Computed values

rock-salt MgO with 2 Nb in place of Mg and 6 Li in place of Mg in a 16 f.u. cell (lowest arrangement found, stress-free, space group Fmmm, pseudocubic axes a ≤ b ≤ c, single domain at 0 K and fixed strain) was studied in LDA (remark: the same calculation in r2SCAN+rVV10 missed its lab check; r2SCAN+rVV10 misses the rise in permittivity seen in real (Be,Mg)O films), where its average total (electronic + ionic) dielectric constant equals 14.6, its ε$_{s}$ along a equals 13.7, its static dielectric tensor component ε$_{bb}$ equals 15.0 and its static relative permittivity along the c axis equals 15.0.

Within HSE06, C on O's site next to La on Hf's site in monoclinic HfO2 [P21/c] (charge +2, spin 1/2, on the O site with 3 Hf at a mean 2.08 Å, about C1 symmetry, nucleus: C with 2 O at 1.40 to 1.42 Å and 2 Hf at 2.37 to 2.47 Å, part of the defect and with the most spin) is found to have a ¹³C Fermi contact term a of 104 MHz, a dipolar ¹³C hyperfine coupling constant T (A∥ = a$_{iso}$ + 2T) of 67.6 MHz, a local spin population from Voronoi analysis of 0.625 electrons, a spin-up minus spin-down s occupation in the atom's PAW sphere of 0.026 electrons and a site-projected net spin of p character (PAW sphere) of 0.339 electrons.

Within r2SCAN ΔSCF on r2SCAN+rVV10 geometries, an F atom (in F6Mo; bonded to Mo, and to Si of the surface) of reacted MoF6 (split into F5Mo (on Ge) and F (on Si)) on Si$_{0.5}$Ge$_{0.5}$(100) with Si–OH and Ge–H on every dimer, alternating sides along the dimer row (adsorbed at a surface density of 0.82 × 10¹⁴ per cm²) (remark: not checked against measurements; one random arrangement of the alloy; other products may be lower) is found to have a F 1s binding energy minus that of F bonded to Mo in gaseous MoF$_{6}$ of -2.58 eV, an initial-state contribution to the F 1s core-level shift relative to F bonded to Mo in gas-phase MoF$_{6}$ of -1.07 eV and an electronic relaxation part of the fluorine 1s XPS shift, referenced to F attached to Mo in MoF$_{6}$ vapour of -1.51 eV.

the gas-phase oxidative addition TaHCp2 + CH4 → TaH2(CH3)Cp2 was studied in ωB97X-D3(BJ), where its 298 K reaction entropy at 1 bar equals -167.0 J/(mol K) and its ZPE contribution to the enthalpy of reaction equals 9.1 kJ/mol.

Within DD-r2SCAN, the P-vacancy pair ($\mathrm{P_{Si}}$–$\mathrm{v_{N}}$) in β-Si$_{3}$N$_{4}$ (N site in a shell of 3 Si, mean radius 1.74 Å, charge states -1 and -2 with net moments of 1 μB and 0 μB respectively) (remark: one charge is never the lowest (negative U); such values missed their lab check) is found to have an emission FWHM at 0 K for electron capture in charge state -1 of 0.51 eV and a luminescence band width at 0 K for capture of a hole by the defect with charge -2 of 0.49 eV.

Within r2SCAN, the Hf-Si pair ($\mathrm{Hf_{Al}}$–$\mathrm{Si_{Al}}$) in rhombohedral AlLaO$_{3}$ [No. 167] (charge +2, atom: Hf with 6 O at 2.01 to 2.06 Å, part of the defect) is found to have a net Bader charge on Hf in the ground state of 2.53 e.

Within r2SCAN+rVV10, a gain peak (mostly the antisymmetric C-H stretch of CH3 bonded to N; the 3rd highest in wavenumber of 3 such) in the infrared difference spectrum (after less before, reacting groups only, field normal to the surface, 20 cm-1 line width) of the step O-H* + HfCp(NMe2)3 → O-Hf(NMe2)3* + CpH on α-cristobalite SiO2(101) with 4.9 single silanols per nm² (1.6 nm² cell) (remark: not checked against measurements; the product may have lower forms) is found to have an IR intensity gain per cell, expressed as a single line of equal peak height of 67 km/mol.

Within r2SCAN, diffusion of the pair of substitutional S and a vacancy on Ru sites along the Σ9 (221)[1-10] symmetric tilt grain boundary in CsCl-type RuAl (remark: not checked against measurements; the defect's lowest form includes an antisite, and might come apart) is found to have an E$_{seg}$ relative to the same defect in bulk RuAl (negative = bound) of -1.89 eV.

boron interstitial near the heterointerface of an amorphous SiO$_{2}$ film on amorphous InGaZnO$_{4}$ (0.6 Å deep in the amorphous SiO$_{2}$ measured from interface #2, number of O bonds 3 for charge +3 e and 3 for charge +1 e) was studied in r2SCAN (remark: one site in one model; a metastable level in HSE06; not converged with the cell's size; the same calculation in HSE06 missed its lab check), where its +2/+1 CTL referenced to the VBM of amorphous InGaZnO$_{4}$ equals 0.95 eV.

Within PBEsol, perovskite BaTiO3 with 1 La for Ba and 1 Li for Ba in 8 formula units (lowest arrangement found, stress-free, space group P4mm, pseudocubic axes a ≤ b ≤ c) (remark: the same calculation in PBEsol on the r2SCAN+rVV10 structure missed its lab check) is found to have a high-frequency dielectric constant along a of 6.31, an ε$_{∞}$ (E ∥ b) of 6.31 and an ε^∞_cc of 5.60.

An O atom (bonded to 1 Ga and 2 Zn; to 1 Ga and 3 Zn without the defect; 2.80 Å from the defect) at interstitial H (charge +1; as a hydroxyl; nearest metals Zn at 2.4 Å, Zn at 2.5 Å, Ga at 2.6 Å, Zn at 2.7 Å and Ga at 3.4 Å) in amorphous gallium zinc oxide with an atomic Ga:Zn ratio of 1:2 was studied in HSE06 on r2SCAN geometries (remark: such values missed their lab check; a learned potential made the glass; includes a lasting rearrangement of the glass), where its nuclear quadrupole coupling constant C_Q of ¹⁷O equals -3.68 MHz.

Within RPBE, diffusion of W in the plane of the coincidence interface of Ir(111) with Si-terminated 3C-SiC(111) (4:3 heterointerface supercell, azimuthal angle 30°, misfit strain of 1.9% and 1.9% accommodated in SiC) (remark: the same calculation in r2SCAN missed its lab check; an idealized interface) is found to have a migration energy of the W–vacancy pair on Ir sites along [$\bar{1}$01] of 2.93 eV and a migration energy of the W–vacancy pair on Ir sites along [1$\bar{2}$1] of 2.93 eV.

An In atom (bonded to 6 O; to 5 O without the defect; 2.97 Å from the defect) at interstitial H (charge +1; as a hydroxyl; nearest metals Ga at 2.7 Å, Ga at 2.7 Å, In at 2.8 Å, In at 2.8 Å and In at 3.0 Å) in a-In–Ga–Zn–O with cation ratio In:Ga:Zn = 4:1:1 was studied in HSE06 on r2SCAN geometries (remark: such values missed their lab check, which had only other elements; a learned potential made the glass), where its ¹¹⁵In quadrupolar coupling constant C_Q equals -223 MHz.

Within transition-state theory on RPBE//r2SCAN+rVV10, the etch step CF3I(g) → CF3 (on 1 O and 1 Zr) + I (on 2 Zr), with the surface's O-Zr formed (CF3I breaking its C-I bond) on bare monoclinic ZrO2(001) (1.07 nm² cell) (remark: not checked against measurements; the surface is metastable, as it has a lower form) is found to have a common logarithm of the reaction frequency per free site in s⁻¹ at 25 °C, gas supplied at 1 Torr of -35.2, a common logarithm of the reaction frequency per free site in s⁻¹ at 250 °C, gas supplied at 1 Torr of -19.7 and a common logarithm of the reaction frequency per free site in s⁻¹ at 600 °C, gas supplied at 1 Torr of -11.2.

Within optB86b-vdW, an antiparallel bilayer of Bi2Se3 midway between AbCaB CbAcB and AbCaB AcBaC stacking (sites lettered from the bottom, anions in capitals) (remark: not checked against measurements; sensitive to the choice of valence shells) is found to have an energy relative to AbCaB CbAcB stacking of 29.01 meV per unit cell and an interlayer spacing d (between the facing atomic planes) of 2.902 Å.

Within r2SCAN-D4//ωB97X-D3(BJ), the gas-phase oxidative addition Rh(hfac)(CO)$_{2}$ + H$_{2}$ → RhH$_{2}$(hfac)(CO)$_{2}$ (hfac: hexafluoroacetylacetonate) (remark: the same calculation in ωB97M-V missed its lab check on transition metals' reaction enthalpies) is found to have a 298 K reaction enthalpy of 29.9 kJ/mol.

Within PBE0-D3(BJ)//ωB97X-D3(BJ), the gas-phase dissociative ionization e⁻ + ZnH(NMe2) → ZnH + NMe2⁺ (rearranged) + 2 e⁻ (remark: not checked against measurements) is found to have an E$_{th}$ (thermochemical, 0 K) of 8.68 eV.

Within r2SCAN+rVV10//rev-vdW-DF2, a C5H5 adsorbate layer on the iridium (100) surface (1.86 nm² of surface per periodic cell) (remark: not checked against measurements; a forced packing, past saturation) is found to have an E$_{form}$ per adsorbate (mean, 3.8 nm⁻², reference states CH$_{4}$(g), H$_{2}$(g)) of 4.41 eV, an E$_{form}$ per adsorbate (mean, 4.3 nm⁻², reference states CH$_{4}$(g), H$_{2}$(g)) of 4.97 eV and an E$_{form}$ per adsorbate (mean, 4.8 nm⁻², reference states CH$_{4}$(g), H$_{2}$(g)) of 5.45 eV.

the reaction Si3H8* → SiH3SiH2* + SiH3* on Si-terminated PtSi(011) (axes b < a < c) precovered with 3.8 CH2CHCH2 per nm² (1.58 nm² of surface per periodic cell) was studied in harmonic transition-state theory on optB88-vdW//rev-vdW-DF2 (remark: the same calculation in rev-vdW-DF2 missed its lab check on clean surfaces' barriers; the layer rearranges into a higher form than its reference, and a lower one may exist; a lower path, on which other bonds change too, may exist), where its log₁₀ of the forward rate constant k$_{f}$ (s⁻¹) at 200 °C equals -11.2, its log₁₀ of the forward rate constant k$_{f}$ (s⁻¹) at 300 °C equals -7.2, its log₁₀ of the forward rate constant k$_{f}$ (s⁻¹) at 400 °C equals -4.4, its log10 of the backward rate constant in site⁻¹ s⁻¹ at 300 °C and unit coverages equals -15.0 and its log10 γ (reaction probability per gas-phase collision with the surface, no blocking by the layer, 300 °C) equals -18.5.

Within optB86b-vdW on r2SCAN geometries, Pd in an interstitial position ($\mathrm{Pd_{i}}$) in Mo$_{3}$Si [No. 223] (remark: not checked against measurements) is found to have a heat of solution of Pd from bulk palladium of 5.68 eV.

Within rev-vdW-DF2, the elementary step *N$_{2}$H$_{4}$ → 2 *NH$_{2}$ on Mo(321) in the presence of 9.0 preadsorbed CO species per nm² (1.11 nm² of surface per periodic cell) (remark: this method missed its lab check on clean surfaces' barriers; the layer has a lower arrangement that the search missed; counts from the reactant's rearranged layer; the search may have missed a lower arrangement of the layer) is found to have a ΔE$_{a}$,app (covered − clean), with gas-phase reference states of -0.20 eV.

Within rev-vdW-DF2, SiH$_{4}$/NbSi$_{2}$(10$\bar{1}$2) (Si termination, CH$_{3}$O precoverage 7.8 nm⁻²) (1.53 nm² of surface per periodic cell) (remark: this method missed its lab check on clean surfaces; the surface itself rearranges; an adsorbed state may be short-lived; it may split as it lands) is found to have an adsorption energy ΔE$_{ads}$ (exothermic negative) of -0.18 eV.

Within PBEsol (partly with r2SCAN force constants) + T-matrix and Boltzmann transport, a Be dopant on a Ga site ($\mathrm{Be_{Ga}}$) in monoclinic Ga$_{2}$O$_{3}$ (tetrahedral Ga site, +1 charge state, free-carrier scattering neglected, directionally averaged) (remark: the same calculation in r2SCAN missed its lab check on dopants that give free carriers; the defect's scattering is probably a little low) is found to have a defect density required to reduce the lattice thermal conductivity by 10% at 300 K of 3.1e+19 cm⁻³ and a defect density required to reduce the lattice thermal conductivity by 50% at 300 K of 4.9e+20 cm⁻³.

The band of the O-H stretch of weakly hydrogen-bonded OH bonded to three La (the lower in wavenumber of 2 such; one mode per cell) at the reacting site before the step O-H* + O-HfCl3* → (O)2HfCl2* + HCl (earlier: HfCl4 binds at O-H and loses Cl as HCl) on hydroxylated (0001) face of La$_{2}$O$_{3}$ in the hexagonal phase with an areal density of 10.0 OH per nm² (cell covering 1.2 square nanometres) was studied in r2SCAN+rVV10 (remark: such values missed their lab check in r2SCAN+rVV10; one of several forms of this termination), where its band position (harmonic approximation) equals 3677 cm⁻¹ and its harmonic frequency with H replaced by D equals 2677 cm⁻¹.

Within rev-vdW-DF2, CH$_{2}$N* dissociation to CH$_{2}$* + N* at the (111) surface of platinum (remark: not checked against measurements) is found to have a Δ$_{r}$E for separately adsorbed species of 0.29 eV.

Within r2SCAN, ZnSe [No. 216] (stretched along [110], otherwise unconstrained) is found to have an elastic strain energy per atom under a tensile strain of 30% of 268.7 meV atom⁻¹, an elastic strain energy per atom under a tensile strain of 32.5% of 295.6 meV atom⁻¹ and an elastic strain energy per atom under a tensile strain of 35% of 321.3 meV atom⁻¹.

oxygen interstitial near the heterointerface of an amorphous La$_{2}$O$_{3}$ film on amorphous SiO$_{2}$ (distance to interface 1 = 5.3 Å, in a-La$_{2}$O$_{3}$, local coordination 3 La + 1 O at q = +2, 4 La at q = -2) was studied in r2SCAN (remark: one site in one model; includes a wider rearrangement of the stack; the defect moves or rebonds away from this site; the same calculation in HSE06 missed its lab check), where its U_eff = E(q+1) + E(q−1) − 2E(q) at q = -1 equals -0.77 eV.

the reaction MoBr4(g) + 3 SiH4(g) → MoSi2(s) + SiBr4(g) + 6 H2(g) was studied in ωB97M-V with measured sublimation enthalpies and rev-vdW-DF2's formation energy of the solid (remark: this method missed its lab check), where its ΔH(298 K) of reaction equals -4.99 eV.

An In atom (with a share of the trapped electrons; neighbours O at 2.10, 2.10, 2.21, 2.32 and 2.33 Å; nearest metal In at 2.89 Å; 2.29 Å from the defect) at an O vacancy (charge 0; the missing O was bonded to 3 In and 1 Zn; nearest metals In at 1.8 Å, Zn at 2.1 Å, In at 2.3 Å, In at 2.3 Å and Ga at 3.3 Å) in amorphous In-Ga-Zn oxide (In:Ga:Zn = 2:1:1) was studied in r2SCAN (remark: such values missed their lab check, which had only other elements; a learned potential made the glass), where its ¹¹⁵In quadrupolar coupling constant C_Q equals 194 MHz and its EFG asymmetry parameter η equals 0.72.

P in an interstitial position ($\mathrm{P_{i}}$) in W [No. 223] (energetically preferred site, P with 5 neighboring W, referenced to P2 gas) was studied in PBEsol on rescaled r2SCAN geometries (remark: not checked against measurements), where its solution energy without ZPE correction equals 2.55 eV and its E$_{sol}$ incl. r2SCAN ZPE equals 2.61 eV.

The Ga-N pair ($\mathrm{Ga_{As}}$–$\mathrm{N_{As}}$) in GaAs (charge -1, spin 1/2, about C1 symmetry, nucleus: Ga with 1 N at 2.07 Å, 1 Ga at 2.43 Å and 2 As at 2.56 to 2.59 Å, 2.43 Å from the atom with the most spin) was studied in DD-PBE0 on HSE06 geometries (remark: the isotropic part lacks core polarization), where its ⁶⁹Ga isotropic hyperfine coupling equals 73.2 MHz and its b(⁶⁹Ga) (axial hf term, A∥ = a + 2b) equals 9.84 MHz.

Within r2SCAN on HSE06 geometries, the B-C pair ($\mathrm{B_{Al}}$–$\mathrm{C_{N}}$) in AlN (charge +2, spin 1/2, about Cs symmetry, nucleus: Al with 3 N at 1.85 to 1.89 Å and 1 C at 2.33 Å, 2.33 Å from the atom with the most spin, mean of 2 alike) is found to have a ²⁷Al C$_{Q}$ of 15.0 MHz and a local spin population from Voronoi analysis of 0.042 electrons.